Simulation summary

Task: estimate the PBE0-D3(BJ)/SMD//B3LYP-D4 with no outer waters result for the aqueous equilibrium [CrF5(H2O)]²⁻ + F⁻ ⇌ [CrF6]³⁻ + H2O (remark: the same calculation in ωB97M-V/SMD missed its lab check; the method's mean absolute error on like measurements is 8.8 log units).
Answer: log10 of the complex formation constant at 25 °C 6.5

Q: What does r2SCAN-D4/SMD//B3LYP-D4 with 12 explicit outer waters give for the displacement of 2 H2O from aqueous [Ga(H2O)6]³⁺ by one C3H6NO2⁻ anion to form [Ga(C3H6NO2)(H2O)4]²⁺ (ligand, in any protonation state: L-alaninate) (remark: the same calculation in ωB97M-V/SMD missed its lab check; the method's mean absolute error on like measurements is 1.9 log units)?
A: The log10 of the complex formation constant at 25 °C is 10.1.

Q: What does PBE0-D3(BJ)/SMD//B3LYP-D4 with 12 explicit outer waters give for the complexation equilibrium [HfCl5(H2O)]⁻(aq) + Cl⁻(aq) ⇌ [HfCl6]²⁻(aq) + H2O (remark: the same calculation in ωB97M-V/SMD missed its lab check; the method's mean absolute error on like measurements is 2.2 log units)?
A: The log10 of the complex formation constant at 25 °C is -6.9.

Q: What does r2SCAN-D4/SMD//B3LYP-D4 with no outer waters give for the displacement of 2 H2O from aqueous [Fe(H2O)6]³⁺ by one C6H4NO2⁻ anion to form [Fe(C6H4NO2)(H2O)4]²⁺ (ligand, in any protonation state: picolinate) (remark: the same calculation in ωB97M-V/SMD missed its lab check; the method's mean absolute error on like measurements is 8.8 log units)?
A: The log10 of the complex formation constant at 25 °C is 21.3.

Task: estimate the ωB97M-V/C-PCM//B3LYP-D4 with no outer waters result for the aqueous equilibrium [Ag(S2O3)(H2O)]⁻ + S2O3²⁻ ⇌ [Ag(S2O3)2]³⁻ + H2O (ligand, in any protonation state: thiosulfate) (remark: the same calculation in ωB97M-V/SMD missed its lab check).
Answer: log10 of the complex formation constant at 25 °C 10.9

Q: What does ωB97M-V/SMD//B3LYP-D4 with no outer waters give for the displacement of one H2O from aqueous [Fe(H2O)6]³⁺ by S2O3²⁻ to form [Fe(S2O3)(H2O)5]⁺ (ligand, in any protonation state: thiosulfate) (remark: this method missed its lab check; the method's mean absolute error on like measurements is 8.1 log units)?
A: The log10 of the complex formation constant at 25 °C is 18.4 and the standard reaction Gibbs energy at 25 °C is -105.1 kJ/mol.

Task: estimate the PBE0-D3(BJ)/SMD//B3LYP-D4 with no outer waters result for the aqueous equilibrium [Ru(H2O)6]³⁺ + C2H7NO ⇌ [Ru(C2H7NO)(H2O)4]³⁺ + 2 H2O (ligand, in any protonation state: ethanolamine) (remark: the same calculation in ωB97M-V/SMD missed its lab check; the method's mean absolute error on like measurements is 8.8 log units).
Answer: log10 of the complex formation constant at 25 °C 16.8

Q: What does PBE0-D3(BJ)/SMD//B3LYP-D4 with 12 explicit outer waters give for [Ru(H2O)6]²⁺ + SO4²⁻ = [Ru(SO4)(H2O)5] + H2O (aqueous) (ligand, in any protonation state: sulfate) (remark: the same calculation in ωB97M-V/SMD missed its lab check; the method's mean absolute error on like measurements is 2.2 log units; a structure keeps a stray imaginary mode)?
A: The log10 of the complex formation constant at 25 °C is 5.5.

Task: estimate the ωB97M-V/C-PCM//B3LYP-D4 with no outer waters result for [Ru(H2O)6]³⁺ + C2H3N4⁻ ⇌ [Ru(C2H4N4)(OH)(H2O)4]²⁺ + H2O in water (ligand, in any protonation state: 3-amino-1,2,4-triazole) (remark: the same calculation in ωB97M-V/SMD missed its lab check).
Answer: log10 of the complex formation constant at 25 °C 43.5

Q: What does ωB97M-V/SMD//B3LYP-D4 with 12 explicit outer waters give for the aqueous equilibrium [Au(H2O)2]⁺ + C2H8N2 ⇌ [Au(C2H9N2)(OH)]⁺ + H2O (ligand, in any protonation state: ethylenediamine) (remark: this method missed its lab check; the method's mean absolute error on like measurements is 1.8 log units; a structure keeps a stray imaginary mode)?
A: The log10 of the complex formation constant at 25 °C is 16.0 and the standard reaction Gibbs energy at 25 °C is -91.6 kJ/mol.

Q: What does ωB97M-V/SMD//B3LYP-D4 with no outer waters give for the complex formation equilibrium [Ru(C2H8N2)(H2O)4]³⁺ + C2H8N2 ⇄ [Ru(C2H8N2)2(H2O)2]³⁺ + 2 H2O in aqueous medium (ligand, in any protonation state: ethylenediamine) (remark: this method missed its lab check; the method's mean absolute error on like measurements is 8.1 log units)?
A: The log10 of the complex formation constant at 25 °C is 23.2 and the standard reaction Gibbs energy at 25 °C is -132.3 kJ/mol.

Task: estimate the PBE0-D3(BJ)/SMD//B3LYP-D4 with 12 explicit outer waters result for the aqueous equilibrium [MoCl4(H2O)2] + Cl⁻ ⇌ [MoCl5(H2O)]⁻ + H2O (remark: the same calculation in ωB97M-V/SMD missed its lab check; the method's mean absolute error on like measurements is 2.2 log units).
Answer: log10 of the complex formation constant at 25 °C -3.1

Task: estimate the ωB97M-V/SMD//B3LYP-D4 with no outer waters result for the equilibrium [AuCl(H2O)](aq) + Cl⁻(aq) ⇌ [AuCl2]⁻(aq) + H2O (remark: this method missed its lab check; the method's mean absolute error on like measurements is 8.1 log units).
Answer: log10 of the complex formation constant at 25 °C 14.1 and standard reaction Gibbs energy at 25 °C -80.6 kJ/mol

Q: What does ωB97M-V/C-PCM//B3LYP-D4 with no outer waters give for the ligand-exchange reaction [Ag(H2O)5]⁺ + C2H3N3 → [Ag(C2H3N3)(H2O)2]⁺ + 3 H2O in aqueous solution (ligand, in any protonation state: 1,2,4-triazole) (remark: the same calculation in ωB97M-V/SMD missed its lab check; a structure keeps a stray imaginary mode)?
A: The log10 of the complex formation constant at 25 °C is 3.4.

Task: estimate the ωB97M-V/SMD//B3LYP-D4 with 12 explicit outer waters plus a DLPNO-CCSD(T) correction found without them result for the aqueous equilibrium [Sc(H2O)7]³⁺ + F⁻ ⇌ [ScF(H2O)5]²⁺ + 2 H2O (remark: the same calculation in ωB97M-V/SMD missed its lab check; the method's mean absolute error on like measurements is 2.3 log units).
Answer: log10 of the complex formation constant at 25 °C 7.4

Task: estimate the PBE0-D3(BJ)/SMD//B3LYP-D4 with 12 explicit outer waters result for the aqueous equilibrium [Ni(H2O)6]²⁺ + HS⁻ ⇌ [Ni(HS)(H2O)5]⁺ + H2O (ligand, in any protonation state: sulfide) (remark: the same calculation in ωB97M-V/SMD missed its lab check; the method's mean absolute error on like measurements is 2.2 log units).
Answer: log10 of the complex formation constant at 25 °C 5.5